Calculated properties

Calculations on Se on Si's site next to interstitial O in diamond cubic Si (Fd-3m) (charge +1, spin 1/2, about Cs symmetry, nucleus: Si with 1 O at 1.60 Å, 2 Si at 2.32 Å and 1 Se at 2.44 Å, 4.09 Å from the atom with the most spin) with HSE06 (remark: probably depends on the cell's size; the isotropic part lacks core polarization) yield a principal ²⁹Si hyperfine value (smallest in size) of -6.92 MHz, a principal ²⁹Si hyperfine value (middle in size) of -7.20 MHz and a principal ²⁹Si hyperfine value (largest in size) of -24.5 MHz.